{"formula": "orthorhombic Co3Fe5Ti", "sg": "Imm2", "xc": "DFT (PBEsol)", "remark": "doubtful", "formation energy from the elements [eV per atom]": -0.09}
{"formula": "trigonal CdInCsCl6", "sg": "P312", "xc": "PBEsol+D3(BJ)", "formation energy from the elements [eV per atom]": -1.47}
{"formula": "monoclinic Hf4Se5S3", "sg": "Pm", "case": "Pm ordering, 50% unlike pairs", "xc": "rVV10", "formation energy from the elements [eV per atom]": -1.42}
{"formula": "rhombohedral Pb2SrSb2", "sg": "R-3m", "xc": "mBEEF", "formation energy from the elements [eV per atom]": -0.50}
{"formula": "Bi3SbS3Te3", "sg": "Pm", "xc": "rev-vdW-DF2", "formation energy from the elements [eV per atom]": -0.32}
{"formula": "WCo5", "sg": "Cmmm", "xc": "MACE-MPA-0 (machine-learned potential)", "formation energy from the elements [eV per atom]": 0.02}
{"formula": "BaGe3O4", "sg": "P-62c", "xc": "MACE-MPA-0 (machine-learned potential)", "formation energy from the elements [eV per atom]": -1.77}
{"formula": "rhombohedral In7NAs6", "sg": "R3m", "xc": "DFT (PBEsol)", "formation energy from the elements [eV per atom]": -0.07}
{"formula": "Rb2Ag2SnSe4", "sg": "C222", "xc": "PET-MAD-S 1.6 (machine-learned potential)", "formation energy from the elements [eV per atom]": -0.72}
{"formula": "orthorhombic GaSF", "sg": "Amm2", "xc": "r2SCAN+D3(BJ)", "remark": "doubtful: it relaxed to a cell whose proportions differ from the given one's by over 8%", "formation energy from the elements [eV per atom]": -1.45}
{"formula": "trigonal AgLiCsF6", "sg": "P-31c", "xc": "SCAN", "remark": "doubtful: it includes the strain energy of another functional's geometry", "formation energy from the elements [eV per atom]": -1.97}
{"formula": "monoclinic Ni5Co2W5", "sg": "C2/m", "xc": "DFT (PBEsol)", "formation energy from the elements [eV per atom]": 0.05}
{"formula": "orthorhombic Cu2SiSe3", "sg": "Cmc2_1", "xc": "DFT (r2SCAN)", "formation energy from the elements [eV per atom]": -0.35}
{"formula": "cubic SnHf5N8", "sg": "F-43m", "xc": "rev-vdW-DF2", "formation energy from the elements [eV per atom]": -1.52}
{"formula": "HfPd6Sn", "sg": "P4/mmm", "xc": "DFT (PBEsol)", "formation energy from the elements [eV per atom]": -0.74}
{"formula": "tetragonal IrW2Ta2", "sg": "I4/mmm", "xc": "hybrid DFT (HSE06)", "formation energy from the elements [eV per atom]": -0.27}
{"formula": "tetragonal Rb2GeH5F", "sg": "I4mm", "xc": "DFT (LDA)", "formation energy from the elements [eV per atom]": -0.66}
{"formula": "monoclinic Al3Ga5N5As3", "sg": "Pm", "xc": "hybrid DFT (HSE06)", "remark": "doubtful: it includes the strain energy of another functional's geometry", "formation energy from the elements [eV per atom]": -0.03}
{"formula": "tetragonal Pb3HgS2SeTe", "sg": "I4mm", "xc": "revTPSS", "remark": "doubtful: it includes the strain energy of another functional's geometry", "formation energy from the elements [eV per atom]": -0.36}
{"formula": "TiP-type HfAs", "xc": "PET-OMAD-S (machine-learned potential)", "formation energy from the elements [eV per atom]": -1.06}
{"formula": "rhombohedral CBrN", "sg": "R3m", "xc": "r2SCAN+D3(BJ)", "formation energy from the elements [eV per atom]": 0.38, "experiment": "CBrN (Pmmn): formation enthalpy 33.58 kcal/mol (298 K)"}
{"formula": "tetragonal Ga2CuPtSr", "sg": "P4/nmm", "xc": "r2SCAN+D3(BJ)-ATM", "formation energy from the elements [eV per atom]": -0.65}
{"formula": "monoclinic NiPtRu4", "sg": "Cm", "case": "Cm ordering, 50% unlike pairs", "xc": "DFT (r2SCAN)", "formation energy from the elements [eV per atom]": 0.10}
{"formula": "trigonal In2CuPd3", "sg": "P3m1", "xc": "hybrid DFT (HSE06)", "remark": "doubtful: it includes the strain energy of another functional's geometry", "formation energy from the elements [eV per atom]": -0.27}
{"formula": "In2Al5As4P3", "sg": "R3m", "xc": "N12", "remark": "doubtful: it includes the strain energy of another functional's geometry", "formation energy from the elements [eV per atom]": -0.29}
{"formula": "Cd5ZnS5Se", "sg": "Cm", "xc": "DFT (r2SCAN)", "formation energy from the elements [eV per atom]": -0.80}
{"formula": "orthorhombic GaCoV2", "sg": "Immm", "xc": "PET-OMat-S (machine-learned potential)", "formation energy from the elements [eV per atom]": -0.22}
{"formula": "trigonal ZnCo3Mn5Nb3", "sg": "P3m1", "xc": "DFT (r2SCAN)", "remark": "doubtful: it includes the strain energy of another functional's geometry", "formation energy from the elements [eV per atom]": 0.04}
{"formula": "HgGeH6", "sg": "Fm-3m", "xc": "hybrid DFT (HSE06)", "remark": "doubtful: it includes the strain energy of another functional's geometry", "formation energy from the elements [eV per atom]": 0.44}
{"formula": "rhombohedral Mg3CdS3Te", "sg": "R3m", "xc": "DFT (PBEsol)", "formation energy from the elements [eV per atom]": -1.05}
{"formula": "hexagonal AlGaPd2Li4", "sg": "P-6m2", "xc": "DFT (PBEsol)", "formation energy from the elements [eV per atom]": -0.42}
{"formula": "triclinic AlScAg2STe3", "sg": "P1", "xc": "hybrid DFT (HSE06)", "formation energy from the elements [eV per atom]": -0.76}